Relaxed structures from a DFT study of As substituting for Si at the Σ9 (221)[1-10] symmetric tilt grain boundary in diamond-cubic Si

They can include metastable forms and reference structures, such as a clean host or a free molecule. Learned potentials proposed many of the starting structures, and made any amorphous part.

A periodic cell (AsSi203), relaxed in r2SCAN:
204
Lattice="11.549 0 0 0 11.549 0 0 0 31.0026" pbc="T T T"
Si 2.886 6.931 0.262
Si 6.735 6.931 0.262
Si 10.585 6.931 0.262
Si 0.961 5.619 0.682
Si 4.811 5.618 0.681
Si 8.66 5.618 0.682
Si 0.961 10.047 1.242
Si 4.811 10.047 1.242
Si 8.66 10.047 1.242
Si 2.886 8.787 1.651
Si 6.736 8.787 1.651
Si 10.585 8.787 1.651
Si 2.886 1.53 2.096
Si 6.736 1.53 2.096
Si 10.585 1.53 2.096
Si 0.961 0.325 2.699
Si 4.811 0.325 2.699
Si 8.661 0.326 2.699
Si 0.961 4.832 2.908
Si 4.811 4.831 2.907
Si 8.66 4.831 2.907
Si 2.886 3.539 3.332
Si 6.736 3.538 3.334
Si 10.585 3.539 3.332
Si 2.887 8.042 3.893
Si 6.736 8.043 3.893
Si 10.585 8.042 3.893
Si 0.962 6.741 4.312
Si 4.811 6.74 4.311
Si 8.66 6.74 4.311
Si 0.961 11.216 4.919
Si 4.812 11.216 4.918
Si 8.66 11.216 4.918
Si 2.886 9.935 5.302
Si 6.736 9.933 5.304
Si 10.585 9.934 5.302
Si 2.887 2.886 5.636
Si 6.736 2.884 5.638
Si 10.585 2.886 5.636
Si 0.962 1.632 6.194
Si 4.81 1.63 6.197
Si 8.662 1.63 6.196
Si 0.962 6.084 6.589
Si 4.813 6.087 6.586
Si 8.659 6.087 6.587
Si 2.888 4.792 7.025
Si 6.736 4.79 7.025
Si 10.585 4.792 7.025
Si 2.891 9.301 7.547
Si 6.736 9.303 7.55
Si 10.58 9.301 7.547
Si 0.961 8.031 7.935
Si 4.815 8.018 7.948
Si 8.658 8.018 7.948
Si 0.962 0.989 8.474
Si 4.813 0.986 8.48
Si 8.659 0.986 8.481
Si 2.883 11.235 8.9
Si 6.736 11.234 8.914
Si 10.589 11.235 8.9
Si 2.884 4.144 9.304
Si 6.736 4.141 9.303
Si 10.588 4.144 9.304
Si 0.962 2.893 9.867
Si 4.812 2.891 9.867
Si 8.659 2.891 9.868
Si 0.962 7.331 10.156
Si 4.817 7.386 10.193
Si 8.655 7.386 10.192
Si 2.902 6.104 10.592
Si 6.737 6.103 10.583
Si 10.57 6.104 10.592
Si 2.952 10.615 11.179
Si 6.736 10.589 11.188
Si 10.52 10.616 11.18
As 0.963 9.28 11.606
Si 4.824 9.265 11.613
Si 8.648 9.265 11.611
Si 0.961 2.241 12.168
Si 4.815 2.236 12.166
Si 8.657 2.236 12.166
Si 6.736 0.941 12.596
Si 2.885 0.953 12.607
Si 10.587 0.953 12.607
Si 2.888 5.436 12.805
Si 6.735 5.446 12.802
Si 10.584 5.436 12.805
Si 0.961 4.245 13.409
Si 4.812 4.245 13.409
Si 8.659 4.245 13.408
Si 0.962 8.514 13.915
Si 4.817 8.536 13.854
Si 8.655 8.536 13.853
Si 2.903 7.268 14.249
Si 6.736 7.273 14.259
Si 10.57 7.269 14.25
Si 2.893 0.157 14.824
Si 6.736 0.158 14.821
Si 10.579 0.157 14.824
Si 0.961 10.413 15.241
Si 4.815 10.393 15.24
Si 8.657 10.392 15.24
Si 0.961 4.621 15.761
Si 4.813 4.624 15.761
Si 8.658 4.623 15.761
Si 2.883 5.93 16.182
Si 6.736 5.929 16.185
Si 10.587 5.929 16.182
Si 2.886 1.506 16.745
Si 6.735 1.506 16.742
Si 10.585 1.506 16.746
Si 0.961 2.766 17.151
Si 4.811 2.767 17.15
Si 8.66 2.767 17.151
Si 0.961 10.021 17.599
Si 4.812 10.022 17.598
Si 8.659 10.022 17.597
Si 2.886 11.225 18.199
Si 6.736 11.228 18.2
Si 10.584 11.225 18.199
Si 2.886 6.72 18.406
Si 6.735 6.719 18.408
Si 10.584 6.72 18.406
Si 0.961 8.011 18.832
Si 4.811 8.012 18.832
Si 8.659 8.012 18.832
Si 0.961 3.507 19.394
Si 4.811 3.507 19.394
Si 8.66 3.507 19.394
Si 2.886 4.81 19.811
Si 6.735 4.81 19.812
Si 10.585 4.81 19.811
Si 2.885 0.334 20.419
Si 6.736 0.334 20.42
Si 10.586 0.333 20.419
Si 0.961 1.616 20.805
Si 4.81 1.616 20.805
Si 8.661 1.616 20.805
Si 0.961 8.666 21.135
Si 4.811 8.665 21.135
Si 8.66 8.665 21.135
Si 2.886 9.918 21.697
Si 6.735 9.919 21.697
Si 10.585 9.918 21.697
Si 2.886 5.463 22.087
Si 6.736 5.462 22.088
Si 10.585 5.462 22.087
Si 0.961 6.76 22.524
Si 4.811 6.76 22.525
Si 8.66 6.76 22.525
Si 0.961 2.247 23.051
Si 4.81 2.247 23.051
Si 8.66 2.247 23.051
Si 2.885 3.53 23.449
Si 6.735 3.529 23.45
Si 10.585 3.53 23.449
Si 2.886 10.567 23.977
Si 6.735 10.567 23.977
Si 10.585 10.567 23.977
Si 0.961 0.316 24.414
Si 4.81 0.316 24.414
Si 8.66 0.316 24.414
Si 0.961 7.408 24.805
Si 4.811 7.408 24.805
Si 8.66 7.408 24.805
Si 2.886 8.662 25.367
Si 6.735 8.662 25.367
Si 10.585 8.662 25.367
Si 2.886 4.161 25.695
Si 6.735 4.161 25.696
Si 10.585 4.161 25.696
Si 0.961 5.443 26.083
Si 4.811 5.443 26.082
Si 8.66 5.443 26.083
Si 0.961 0.967 26.69
Si 4.81 0.967 26.69
Si 8.66 0.967 26.69
Si 2.885 2.27 27.107
Si 6.735 2.27 27.108
Si 10.585 2.27 27.107
Si 2.886 9.314 27.671
Si 6.735 9.314 27.671
Si 10.585 9.314 27.671
Si 0.961 10.608 28.096
Si 4.811 10.608 28.096
Si 8.66 10.608 28.096
Si 0.961 6.101 28.302
Si 4.811 6.101 28.302
Si 8.66 6.101 28.302
Si 2.886 7.305 28.907
Si 6.735 7.305 28.907
Si 10.585 7.305 28.907
Si 2.886 3.013 29.35
Si 6.735 3.013 29.35
Si 10.585 3.013 29.35
Si 0.961 4.273 29.76
Si 4.811 4.273 29.759
Si 8.66 4.273 29.76
Si 0.961 11.394 30.321
Si 4.81 11.394 30.321
Si 8.66 11.394 30.321
Si 2.886 1.158 30.74
Si 6.735 1.157 30.74
Si 10.585 1.158 30.74

A periodic cell (AsSi203), relaxed in r2SCAN:
204
Lattice="11.549 0 0 0 11.549 0 0 0 31.0026" pbc="T T T"
Si 2.887 6.932 0.261
Si 6.736 6.932 0.261
Si 10.586 6.932 0.261
Si 0.962 5.62 0.68
Si 4.811 5.62 0.68
Si 8.661 5.62 0.68
Si 0.962 10.047 1.242
Si 4.811 10.047 1.242
Si 8.661 10.047 1.241
Si 2.887 8.787 1.652
Si 6.737 8.787 1.651
Si 10.586 8.787 1.651
Si 2.887 1.53 2.095
Si 6.736 1.53 2.095
Si 10.586 1.53 2.095
Si 0.962 0.326 2.699
Si 4.811 0.326 2.699
Si 8.661 0.326 2.698
Si 0.962 4.833 2.906
Si 4.811 4.833 2.905
Si 8.661 4.833 2.905
Si 2.887 3.54 3.33
Si 6.736 3.539 3.33
Si 10.586 3.539 3.331
Si 2.887 8.043 3.895
Si 6.737 8.043 3.894
Si 10.586 8.043 3.894
Si 0.962 6.741 4.312
Si 4.812 6.741 4.312
Si 8.662 6.739 4.313
Si 0.961 11.215 4.918
Si 4.812 11.215 4.918
Si 8.661 11.216 4.918
Si 2.887 9.935 5.306
Si 6.737 9.934 5.305
Si 10.585 9.934 5.305
Si 2.887 2.887 5.635
Si 6.737 2.886 5.634
Si 10.585 2.886 5.634
Si 0.962 1.633 6.192
Si 4.812 1.633 6.191
Si 8.661 1.631 6.194
Si 0.962 6.089 6.588
Si 4.812 6.089 6.588
Si 8.661 6.087 6.59
Si 2.887 4.793 7.023
Si 6.735 4.79 7.025
Si 10.588 4.79 7.025
Si 2.886 9.297 7.552
Si 6.739 9.302 7.55
Si 10.583 9.302 7.551
Si 0.96 8.021 7.95
Si 4.814 8.021 7.95
Si 8.661 8.019 7.951
Si 0.956 0.982 8.47
Si 4.817 0.983 8.471
Si 8.661 0.985 8.474
Si 2.886 11.245 8.896
Si 6.74 11.233 8.911
Si 10.582 11.233 8.911
Si 2.886 4.149 9.304
Si 6.739 4.146 9.309
Si 10.583 4.146 9.309
Si 0.965 2.89 9.853
Si 4.808 2.891 9.853
Si 8.661 2.889 9.867
Si 0.963 7.389 10.194
Si 4.81 7.389 10.194
Si 8.661 7.386 10.195
Si 2.886 6.113 10.584
Si 6.737 6.11 10.586
Si 10.585 6.11 10.586
Si 2.887 10.524 11.145
Si 6.741 10.58 11.185
Si 10.579 10.581 11.185
Si 0.945 9.276 11.617
Si 4.827 9.276 11.617
Si 8.661 9.276 11.607
Si 8.66 2.245 12.168
Si 0.9 2.27 12.163
Si 4.872 2.269 12.162
As 2.886 0.938 12.595
Si 6.749 0.927 12.6
Si 10.571 0.927 12.601
Si 6.737 5.441 12.801
Si 10.584 5.441 12.801
Si 2.886 5.452 12.801
Si 8.661 4.246 13.411
Si 0.968 4.259 13.422
Si 4.804 4.259 13.422
Si 8.66 8.532 13.847
Si 0.96 8.526 13.853
Si 4.812 8.526 13.852
Si 2.886 7.276 14.262
Si 6.737 7.273 14.258
Si 10.584 7.273 14.258
Si 6.743 0.155 14.825
Si 10.577 0.156 14.825
Si 2.885 0.122 14.882
Si 0.94 10.384 15.235
Si 4.83 10.384 15.235
Si 8.66 10.386 15.241
Si 0.959 4.629 15.773
Si 4.812 4.629 15.773
Si 8.66 4.623 15.764
Si 2.885 5.932 16.187
Si 6.739 5.934 16.185
Si 10.582 5.934 16.184
Si 6.739 1.505 16.746
Si 10.581 1.505 16.745
Si 2.886 1.53 16.752
Si 0.952 2.77 17.155
Si 4.82 2.77 17.155
Si 8.66 2.768 17.152
Si 0.959 10.026 17.595
Si 4.812 10.026 17.595
Si 8.66 10.021 17.597
Si 2.886 11.227 18.189
Si 6.738 11.225 18.2
Si 10.582 11.226 18.199
Si 2.886 6.723 18.41
Si 6.736 6.722 18.408
Si 10.584 6.722 18.408
Si 0.96 8.015 18.83
Si 4.811 8.014 18.83
Si 8.66 8.014 18.834
Si 0.96 3.511 19.398
Si 4.811 3.511 19.398
Si 8.66 3.51 19.395
Si 2.886 4.813 19.812
Si 6.736 4.813 19.812
Si 10.584 4.813 19.812
Si 2.886 0.338 20.412
Si 6.736 0.335 20.419
Si 10.585 0.336 20.419
Si 0.961 1.618 20.805
Si 4.811 1.618 20.804
Si 8.66 1.618 20.804
Si 0.96 8.668 21.133
Si 4.811 8.668 21.133
Si 8.66 8.667 21.136
Si 2.886 9.922 21.691
Si 6.736 9.92 21.696
Si 10.585 9.92 21.696
Si 2.886 5.464 22.088
Si 6.736 5.464 22.088
Si 10.585 5.464 22.088
Si 0.961 6.762 22.523
Si 4.811 6.762 22.523
Si 8.661 6.761 22.525
Si 0.962 2.248 23.051
Si 4.81 2.248 23.051
Si 8.66 2.248 23.051
Si 2.886 3.531 23.45
Si 6.735 3.531 23.449
Si 10.585 3.531 23.449
Si 2.886 10.569 23.973
Si 6.736 10.568 23.977
Si 10.585 10.568 23.977
Si 0.961 0.317 24.414
Si 4.811 0.317 24.413
Si 8.661 0.317 24.414
Si 0.961 7.409 24.804
Si 4.811 7.409 24.804
Si 8.661 7.409 24.806
Si 2.886 8.664 25.364
Si 6.736 8.663 25.366
Si 10.585 8.663 25.366
Si 2.886 4.162 25.696
Si 6.736 4.162 25.695
Si 10.586 4.162 25.695
Si 0.962 5.444 26.082
Si 4.811 5.444 26.082
Si 8.661 5.444 26.082
Si 0.962 0.968 26.689
Si 4.811 0.968 26.689
Si 8.661 0.968 26.689
Si 2.886 2.271 27.107
Si 6.736 2.271 27.107
Si 10.586 2.271 27.107
Si 2.886 9.315 27.669
Si 6.736 9.315 27.67
Si 10.586 9.315 27.67
Si 0.962 10.609 28.095
Si 4.811 10.609 28.095
Si 8.661 10.609 28.095
Si 0.961 6.102 28.302
Si 4.811 6.102 28.302
Si 8.661 6.102 28.302
Si 2.886 7.306 28.906
Si 6.736 7.306 28.906
Si 10.586 7.306 28.906
Si 2.886 3.014 29.35
Si 6.736 3.013 29.35
Si 10.586 3.014 29.35
Si 0.962 4.274 29.759
Si 4.811 4.274 29.759
Si 8.661 4.273 29.759
Si 0.962 11.394 30.32
Si 4.811 11.394 30.321
Si 8.661 11.394 30.32
Si 2.886 1.157 30.74
Si 6.736 1.157 30.74
Si 10.586 1.157 30.74

A periodic cell (AsSi203), relaxed in r2SCAN:
204
Lattice="11.549 0 0 0 11.549 0 0 0 31.0026" pbc="T T T"
Si 2.887 6.932 0.261
Si 6.737 6.932 0.261
Si 10.587 6.932 0.261
Si 0.963 5.619 0.681
Si 4.812 5.619 0.68
Si 8.662 5.619 0.68
Si 0.963 10.047 1.241
Si 4.812 10.047 1.242
Si 8.662 10.047 1.241
Si 2.887 8.787 1.65
Si 6.737 8.787 1.65
Si 10.587 8.787 1.651
Si 2.888 1.53 2.095
Si 6.737 1.53 2.095
Si 10.587 1.53 2.095
Si 0.963 0.326 2.697
Si 4.812 0.326 2.699
Si 8.662 0.326 2.698
Si 0.963 4.832 2.906
Si 4.813 4.832 2.905
Si 8.662 4.832 2.905
Si 2.888 3.539 3.331
Si 6.737 3.539 3.331
Si 10.586 3.539 3.331
Si 2.888 8.043 3.893
Si 6.737 8.043 3.893
Si 10.587 8.043 3.893
Si 0.963 6.74 4.311
Si 4.813 6.739 4.311
Si 8.662 6.739 4.311
Si 0.963 11.213 4.915
Si 4.813 11.215 4.917
Si 8.661 11.215 4.917
Si 2.888 9.933 5.303
Si 6.737 9.934 5.304
Si 10.586 9.934 5.303
Si 2.889 2.885 5.634
Si 6.737 2.885 5.634
Si 10.585 2.885 5.634
Si 0.963 1.634 6.187
Si 4.814 1.631 6.194
Si 8.66 1.631 6.193
Si 0.963 6.088 6.587
Si 4.815 6.088 6.587
Si 8.659 6.088 6.587
Si 2.886 4.791 7.021
Si 6.737 4.79 7.023
Si 10.588 4.791 7.022
Si 2.889 9.299 7.548
Si 6.737 9.303 7.548
Si 10.585 9.299 7.548
Si 0.962 8.02 7.949
Si 4.814 8.019 7.948
Si 8.659 8.019 7.948
Si 0.962 0.962 8.46
Si 4.814 0.985 8.474
Si 8.658 0.985 8.473
Si 2.891 11.232 8.907
Si 6.736 11.234 8.911
Si 10.58 11.232 8.907
Si 6.737 4.146 9.304
Si 2.902 4.152 9.307
Si 10.57 4.152 9.307
Si 0.962 2.903 9.781
Si 4.816 2.89 9.863
Si 8.656 2.89 9.863
Si 0.961 7.39 10.194
Si 4.814 7.39 10.193
Si 8.659 7.39 10.193
Si 2.888 6.116 10.582
Si 6.736 6.109 10.585
Si 10.583 6.116 10.582
Si 2.884 10.574 11.178
Si 6.736 10.584 11.187
Si 10.588 10.575 11.178
Si 0.961 9.276 11.61
Si 4.813 9.28 11.61
Si 8.659 9.28 11.61
As 0.961 2.243 12.162
Si 4.824 2.255 12.165
Si 8.647 2.255 12.165
Si 2.948 0.913 12.602
Si 6.735 0.938 12.595
Si 10.524 0.914 12.604
Si 2.9 5.445 12.795
Si 10.569 5.444 12.795
Si 6.734 5.45 12.804
Si 0.96 4.32 13.431
Si 4.818 4.251 13.412
Si 8.652 4.251 13.411
Si 0.961 8.528 13.85
Si 4.81 8.531 13.848
Si 8.661 8.531 13.848
Si 2.883 7.271 14.257
Si 6.735 7.279 14.259
Si 10.588 7.271 14.257
Si 2.88 0.158 14.834
Si 6.735 0.157 14.82
Si 10.59 0.157 14.834
Si 0.961 10.385 15.239
Si 4.811 10.39 15.234
Si 8.659 10.39 15.235
Si 0.961 4.628 15.78
Si 4.814 4.622 15.763
Si 8.656 4.622 15.763
Si 2.893 5.928 16.183
Si 6.735 5.931 16.18
Si 10.577 5.928 16.183
Si 6.735 1.504 16.745
Si 2.888 1.51 16.751
Si 10.583 1.51 16.751
Si 0.961 2.765 17.157
Si 4.814 2.768 17.152
Si 8.657 2.768 17.152
Si 0.961 10.023 17.598
Si 4.81 10.023 17.595
Si 8.66 10.023 17.596
Si 2.886 11.227 18.202
Si 6.735 11.226 18.201
Si 10.585 11.227 18.202
Si 2.887 6.72 18.406
Si 6.735 6.719 18.404
Si 10.583 6.72 18.406
Si 0.961 8.011 18.831
Si 4.811 8.013 18.831
Si 8.66 8.013 18.831
Si 0.961 3.51 19.398
Si 4.811 3.509 19.395
Si 8.66 3.509 19.395
Si 2.887 4.811 19.812
Si 6.736 4.812 19.812
Si 10.584 4.811 19.812
Si 2.886 0.336 20.421
Si 6.736 0.335 20.421
Si 10.585 0.336 20.421
Si 0.961 1.618 20.807
Si 4.811 1.618 20.806
Si 8.66 1.617 20.806
Si 0.961 8.665 21.134
Si 4.811 8.666 21.134
Si 8.66 8.666 21.134
Si 2.886 9.919 21.697
Si 6.736 9.919 21.698
Si 10.585 9.919 21.697
Si 2.886 5.463 22.087
Si 6.736 5.463 22.087
Si 10.585 5.463 22.087
Si 0.962 6.76 22.525
Si 4.811 6.761 22.524
Si 8.661 6.761 22.524
Si 0.961 2.248 23.052
Si 4.811 2.248 23.052
Si 8.661 2.248 23.052
Si 2.886 3.531 23.45
Si 6.736 3.531 23.45
Si 10.586 3.531 23.45
Si 2.886 10.567 23.977
Si 6.736 10.568 23.977
Si 10.586 10.567 23.977
Si 0.962 0.316 24.415
Si 4.811 0.317 24.414
Si 8.661 0.316 24.414
Si 0.962 7.408 24.805
Si 4.812 7.409 24.805
Si 8.661 7.409 24.805
Si 2.887 8.663 25.367
Si 6.736 8.663 25.367
Si 10.586 8.662 25.367
Si 2.887 4.162 25.696
Si 6.736 4.162 25.696
Si 10.586 4.162 25.696
Si 0.962 5.444 26.082
Si 4.812 5.444 26.082
Si 8.661 5.444 26.082
Si 0.962 0.968 26.69
Si 4.811 0.968 26.69
Si 8.661 0.968 26.69
Si 2.887 2.271 27.107
Si 6.736 2.271 27.107
Si 10.586 2.271 27.107
Si 2.887 9.315 27.671
Si 6.737 9.315 27.671
Si 10.586 9.315 27.671
Si 0.962 10.609 28.095
Si 4.812 10.609 28.096
Si 8.662 10.609 28.096
Si 0.962 6.102 28.302
Si 4.812 6.102 28.302
Si 8.662 6.102 28.302
Si 2.887 7.306 28.906
Si 6.737 7.306 28.906
Si 10.586 7.306 28.906
Si 6.737 3.013 29.35
Si 10.586 3.013 29.35
Si 2.887 3.013 29.35
Si 0.962 4.274 29.759
Si 4.812 4.273 29.758
Si 8.662 4.273 29.759
Si 0.963 11.394 30.32
Si 4.812 11.394 30.321
Si 8.662 11.395 30.321
Si 2.887 1.158 30.74
Si 6.737 1.158 30.74
Si 10.587 1.158 30.74

A periodic cell (AsSi203), relaxed in r2SCAN:
204
Lattice="11.549 0 0 0 11.549 0 0 0 31.0026" pbc="T T T"
Si 2.886 6.932 0.263
Si 6.736 6.932 0.263
Si 10.586 6.932 0.263
Si 0.961 5.618 0.683
Si 4.811 5.619 0.682
Si 8.661 5.619 0.682
Si 0.961 10.047 1.244
Si 4.811 10.047 1.244
Si 8.66 10.047 1.244
Si 2.886 8.787 1.653
Si 6.735 8.787 1.654
Si 10.585 8.787 1.654
Si 2.886 1.531 2.099
Si 6.736 1.529 2.099
Si 10.585 1.529 2.098
Si 0.961 0.325 2.702
Si 4.811 0.325 2.702
Si 8.661 0.323 2.703
Si 0.961 4.832 2.908
Si 4.811 4.832 2.908
Si 8.661 4.833 2.908
Si 2.886 3.54 3.336
Si 6.736 3.539 3.334
Si 10.585 3.539 3.334
Si 2.886 8.044 3.896
Si 6.736 8.044 3.897
Si 10.586 8.044 3.897
Si 0.961 6.74 4.314
Si 4.811 6.74 4.314
Si 8.661 6.741 4.314
Si 0.962 11.216 4.921
Si 4.81 11.216 4.921
Si 8.661 11.214 4.924
Si 2.886 9.934 5.309
Si 6.734 9.933 5.311
Si 10.587 9.933 5.311
Si 2.886 2.886 5.641
Si 6.737 2.886 5.637
Si 10.584 2.886 5.637
Si 0.96 1.633 6.197
Si 4.812 1.632 6.197
Si 8.661 1.631 6.198
Si 0.96 6.088 6.59
Si 4.812 6.088 6.59
Si 8.661 6.089 6.59
Si 2.886 4.797 7.028
Si 6.737 4.791 7.027
Si 10.584 4.791 7.027
Si 2.886 9.304 7.556
Si 6.735 9.303 7.558
Si 10.585 9.303 7.559
Si 0.965 8.018 7.955
Si 4.807 8.018 7.954
Si 8.66 8.021 7.952
Si 0.96 0.985 8.476
Si 4.811 0.985 8.476
Si 8.66 0.985 8.477
Si 2.885 11.239 8.915
Si 6.736 11.236 8.917
Si 10.584 11.237 8.917
Si 2.886 4.13 9.307
Si 6.739 4.145 9.307
Si 10.581 4.145 9.307
Si 0.956 2.892 9.865
Si 4.815 2.892 9.865
Si 8.66 2.889 9.869
Si 0.947 7.396 10.207
Si 4.825 7.396 10.207
Si 8.66 7.396 10.198
Si 2.886 6.127 10.535
Si 6.743 6.108 10.585
Si 10.577 6.108 10.584
Si 2.885 10.592 11.19
Si 6.736 10.591 11.193
Si 10.585 10.591 11.193
Si 0.961 9.291 11.609
Si 4.81 9.291 11.609
Si 8.66 9.287 11.611
Si 0.963 2.241 12.164
Si 4.808 2.24 12.163
Si 8.66 2.243 12.172
Si 2.885 0.949 12.599
Si 6.734 0.951 12.601
Si 10.585 0.951 12.601
As 2.885 5.428 12.802
Si 6.758 5.459 12.803
Si 10.562 5.459 12.802
Si 0.884 4.235 13.425
Si 4.887 4.233 13.424
Si 8.66 4.244 13.416
Si 0.95 8.528 13.841
Si 4.82 8.528 13.841
Si 8.659 8.539 13.85
Si 2.884 7.301 14.292
Si 6.741 7.279 14.261
Si 10.577 7.279 14.261
Si 2.885 0.154 14.821
Si 6.733 0.152 14.82
Si 10.587 0.152 14.821
Si 0.966 10.384 15.238
Si 4.805 10.384 15.238
Si 8.66 10.393 15.238
Si 0.952 4.628 15.764
Si 4.819 4.627 15.764
Si 8.66 4.622 15.758
Si 2.885 5.909 16.187
Si 6.74 5.929 16.179
Si 10.579 5.93 16.179
Si 2.885 1.504 16.743
Si 6.734 1.503 16.741
Si 10.585 1.502 16.741
Si 0.961 2.764 17.148
Si 4.81 2.764 17.148
Si 8.66 2.764 17.146
Si 0.961 10.021 17.598
Si 4.809 10.021 17.598
Si 8.66 10.021 17.596
Si 2.885 11.226 18.201
Si 6.735 11.226 18.2
Si 10.585 11.226 18.201
Si 2.885 6.719 18.408
Si 6.735 6.716 18.405
Si 10.584 6.716 18.405
Si 0.959 8.01 18.83
Si 4.811 8.01 18.83
Si 8.66 8.011 18.83
Si 0.96 3.506 19.391
Si 4.811 3.506 19.391
Si 8.66 3.503 19.39
Si 2.886 4.806 19.809
Si 6.736 4.808 19.81
Si 10.584 4.808 19.81
Si 2.886 0.333 20.421
Si 6.735 0.332 20.42
Si 10.585 0.332 20.42
Si 0.96 1.615 20.805
Si 4.811 1.615 20.805
Si 8.66 1.615 20.805
Si 0.961 8.663 21.135
Si 4.81 8.663 21.135
Si 8.66 8.662 21.134
Si 2.886 9.917 21.697
Si 6.736 9.916 21.696
Si 10.585 9.916 21.697
Si 2.886 5.461 22.085
Si 6.736 5.46 22.086
Si 10.585 5.46 22.086
Si 0.96 6.758 22.524
Si 4.811 6.758 22.524
Si 8.66 6.758 22.524
Si 0.961 2.247 23.051
Si 4.811 2.247 23.051
Si 8.66 2.246 23.051
Si 2.886 3.529 23.449
Si 6.736 3.529 23.45
Si 10.585 3.529 23.45
Si 2.886 10.566 23.977
Si 6.735 10.565 23.977
Si 10.585 10.565 23.977
Si 0.961 0.315 24.414
Si 4.811 0.315 24.414
Si 8.66 0.314 24.415
Si 0.961 7.406 24.805
Si 4.811 7.406 24.805
Si 8.66 7.407 24.805
Si 2.886 8.661 25.367
Si 6.735 8.661 25.368
Si 10.585 8.661 25.368
Si 2.886 4.16 25.695
Si 6.736 4.16 25.696
Si 10.585 4.16 25.696
Si 0.961 5.442 26.083
Si 4.811 5.442 26.083
Si 8.66 5.442 26.084
Si 0.961 0.966 26.69
Si 4.811 0.966 26.69
Si 8.66 0.966 26.69
Si 2.886 2.27 27.108
Si 6.736 2.269 27.108
Si 10.585 2.269 27.108
Si 2.886 9.314 27.671
Si 6.736 9.314 27.671
Si 10.585 9.314 27.672
Si 0.961 10.608 28.097
Si 4.811 10.608 28.097
Si 8.661 10.608 28.097
Si 0.961 6.1 28.303
Si 4.811 6.101 28.303
Si 8.661 6.101 28.303
Si 2.886 7.305 28.907
Si 6.736 7.305 28.908
Si 10.586 7.305 28.908
Si 2.886 3.013 29.351
Si 6.736 3.012 29.351
Si 10.585 3.012 29.351
Si 0.961 4.273 29.76
Si 4.811 4.273 29.76
Si 8.66 4.273 29.76
Si 0.962 11.394 30.323
Si 4.811 11.394 30.323
Si 8.661 11.393 30.323
Si 2.886 1.158 30.742
Si 6.736 1.157 30.742
Si 10.585 1.157 30.742
